{"compound": "V_O with added F near the a-Al2O3/a-SiO2 interface", "system": "distance from interface 1 into the amorphous Al2O3: 2.6 Å", "method": "HISS", "remark": "one site in one model; includes a wider rearrangement of the stack; the same calculation in HSE06 missed its lab check", "+1/-1 trap level above the valence band edge of amorphous Al2O3 [eV]": 5.47}